Within GGA-PBE, FeB-type titanium monosilicide (001) (film thickness 9.9 Å) (remark: doubtful: it includes the strain energy of another functional's geometry) is found to have a specific surface energy of 2.42 J/m2.
Hf3CN2 (110) (I4/mmm) (film thickness 11.4 Å) was studied in rev-vdW-DF2 (remark: doubtful: it includes the strain energy of another functional's geometry), where its specific surface energy equals 2.01 J/m2.